First-principles data

HISS run on one H atom captured by and sitting in an O vacancy of amorphous InGaZnO4, EF at the CBM, chemical potentials referenced to ½O2 and ½H2 (remark: a learned potential made the glass; not checked against measurements) finished: standard deviation over sites of the formation energy (charge +1) = 0.38 eV